First-principles data

InKTe2(101) surface [I4/mcm], 5.5 Å thick film | PBEsol | surface energy σ: 0.17 J m-2
platinum, point defect N_i⁰, vs. pure elements, 27 atoms/cell | r²SCAN | formation enthalpy: 2.35 eV